Formula & Symmetry & System & Functional & Remark & Result & lab value \\
\hline
TaGa2Al & No. 139 & - & DFT (PBEsol) & - & Debye temperature from elastic wave velocities 425.0 K & - \\
TiCoPtAl & R3m & neutral Pt-on-Co antisite, 32-atom cell & HSE06 hybrid DFT & - & calculated electronic gap between occupied and empty levels 0.000 eV & - \\
Cu5CoPt2Ni6 & No. 8 & - & PET-OMat-S (machine-learned potential) & - & E_f 0.02 eV atom⁻¹ & - \\
ordered Sc2Te0.75Se2.25 & No. 5 & - & HSE06 hybrid DFT & - & ρ_calc 4.705 g/cm3; mean NN distance 2.709 angstrom; a 11.11 angstrom; b 7.867 angstrom; lattice parameter c 12.94 angstrom; β (conventional cell) 114.9 degrees & - \\
Sc5As3Se3 & No. 25 & - & r2SCAN meta-GGA & - & Hill-averaged shear modulus G_H 5.78 GPa; Young's modulus E in the Hill approximation 16.32 GPa; Poisson's ratio (Voigt–Reuss–Hill average) 0.413; polycrystalline longitudinal elastic wave velocity v_l 3.348 km s⁻¹; polycrystalline transverse sound velocity 1.291 km s⁻¹; Debye temperature from elastic wave velocities 140.4 K & - \\
monoclinic wolframite scandium orthoniobate(010) slab & - & 17.0 Å film & HSE06 hybrid DFT & - & EA 2.75 eV & - \\
NiAs-type CoSb & P63/mmc & Sn substituting for Sb, 1 in 16 & r2SCAN+SOC & doubtful: it includes the strain energy of another functional's geometry & substitution energy 0.22 eV & - \\
Ba4AuAg2 & No. 12 & - & r2SCAN meta-GGA & - & a 17.22 angstrom; b 4.887 angstrom; lattice parameter c 7.123 angstrom; ρ_calc 5.452 g/cm3; mean NN distance 3.180 angstrom; β (conventional cell) 102.1 degrees & - \\
Ni3Cu5In4(10-10) slab & No. 164 & 11.1 Å film & DFT (PBEsol) & - & E_vac − E_F 4.47 eV & - \\
Ni6SnSe2 & I4mm & (100) surface, 5.5 Å film & DFT (PBEsol) & - & electronic density of states near the Fermi level (within about 0.2 eV) 0.866 states/eV per atom & - \\
w-BN & P63mc & As substituting for N, 1 in 36 & HSE06 hybrid DFT & doubtful: it includes the strain energy of another functional's geometry & substitution energy 10.00 eV & - \\
Ga2AlB2As5 & No. 160 & neutral Ga monovacancy (site 1 of 2), 30-atom cell & DFT (PBEsol) & - & calculated electronic gap between occupied and empty levels 0.000 eV & - \\
MoCuAl4 & I4/mmm & neutral Cu vacancy, 24-atom cell, from the pure elements & r2SCAN+D3(BJ) & - & formation enthalpy 1.31 eV & - \\
Ce3AlC & R-3m & Pb substituting for Al, 1 in 7 & DFT (PBEsol) & - & electronic density of states near the Fermi level (within about 0.4 eV) 2.810 states/eV per atom; spin polarization near E_F 27.62 %; M_tot per cell 9.364 μ_B; maximum atom-resolved spin moment 0.349 μ_B & - \\
ordered Si2.5Ge0.5C2 & No. 44 & - & DFT-LDA & - & electronic density of states near the Fermi level (within about 0.4 eV) 0.096 states/eV per atom; excess enthalpy over a mechanical mixture of Imm2 Ge3C2 and Imm2 Si3C2 -75.60 meV per atom & - \\
Y3Lu3Ru4Ni2 & No. 139 & - & HSE06 hybrid DFT & - & calculated band gap E_g 0.00 eV & - \\
ordered Sn1.5Ge0.5SiN4 & No. 160 & - & GW (G₀W₀@r2SCAN) & - & calculated maximum bandgap in the neighbourhood of the Fermi energy 2.363 eV; calculated electronic gap between occupied and empty levels 2.363 eV & - \\
La4YSe5(110) slab & No. 139 & 8.9 Å film & HSE06 hybrid DFT & - & calculated band gap E_g 0.00 eV & - \\
Mg2ZnSn5O8 & Pmm2 & - & DFT-LDA & - & average electron effective mass 0.53 m_e & - \\
Sr2CaV2O8 & No. 8 & - & DFT (PBEsol) & - & E_f -2.87 eV atom⁻¹ & - \\
AgCoF4(010) slab & No. 65 & 14.5 Å film & PBEsol+U & not the ground state & maximum atom-resolved spin moment 3.163 μ_B & - \\
TaV3Se10 & No. 6 & - & HSE06+D3 & - & ρ_calc 4.384 g/cm3; mean NN distance 2.270 angstrom; b 4.524 angstrom; lattice parameter c 14.67 angstrom; β (conventional cell) 89.84 degrees; mean V–neighbor distance (5 nearest neighbors) 2.383 angstrom & - \\
Ti5Pt4Pd & No. 123 & - & PET-OMat-S (machine-learned potential) & - & E_f -0.83 eV atom⁻¹ & - \\
CuGa2AsSe2 & No. 119 & - & HSE06 hybrid DFT & - & calculated maximum bandgap in the neighbourhood of the Fermi energy 0.962 eV; calculated electronic gap between occupied and empty levels 0.962 eV & - \\
WO3 & P212121 & Mo substituting for W, 1 in 8 & HSE06 hybrid DFT & doubtful: the cell isn't fully relaxed & calculated maximum bandgap in the neighbourhood of the Fermi energy 2.908 eV; calculated electronic gap between occupied and empty levels 2.908 eV & undoped WO3 (P21/c): band gap 2.75 eV (crystalline) \\
CaMg8Rh4 & No. 139 & - & HSE06 hybrid DFT & - & K_0 77 GPa & - \\
SrCa4Au2 & - & film with its surfaces parallel to the (001) planes, about 8 Å thick (on the ordered crystal's own axes), with Ba for the outermost Ca & r2SCAN meta-GGA & - & electronic density of states near the Fermi level (within about 0.2 eV) 0.794 states/eV per atom & - \\
Ta3Nb2C5 & Immm & (001) surface, 15.7 Å film & DFT-LDA & doubtful: it includes the strain energy of another functional's geometry & E_surf 4.01 J/m^2 & - \\
YPdTl & No. 157 & neutral Pd antisite on the Tl site, 27-atom cell & DFT (PBEsol) & - & electronic density of states near the Fermi level (within about 0.4 eV) 0.621 states/eV per atom & - \\
V2FePt5 & No. 65 & - & DFT (PBEsol) & doubtful & magnetic moment 0.20 Bohr magnetons per atom & - \\
SrNbNO2 & No. 108 & - & DFT (PBEsol) & - & V/N 13.1 Å³/atom & - \\
ZrPdGe & No. 62 & - & DFT-LDA & - & calculated electronic gap between occupied and empty levels 0.000 eV & - \\